Formula & Space group & Method & r2SCAN BTE phonon thermal conductivity κ$_{ph}$ in the direction of poorest heat conduction at 300 K [W/m·K] & Average frequency-normalised phonon linewidth at 300 K (Boltzmann transport, r2SCAN) [%] & κ$_L$,max/κ$_L$,min at 300 K (r2SCAN, BTE) & Phonon mean free path at 50% cumulative lattice thermal conductivity at 300 K (BTE, r2SCAN) [nm] & Tr(κ$_L$)/3 of the isotopically pure material at 300 K (BTE, r2SCAN functional) [W/m·K] & Highest principal lattice thermal conductivity (LTC) at 300 K from an r2SCAN phonon BTE calculation [W/m·K] \\
\hline
K$_4$ZnP$_2$ & R$\bar{3}$m & r2SCAN+rVV10 & 1.42 & 4.3 & 1.20 & 16.4 & 1.61 & 1.69 \\
Na$_4$BeP$_2$ & R$\bar{3}$m & r2SCAN+rVV10 & 2.24 & 3.3 & 1.43 & 11.2 & 2.88 & 3.20 \\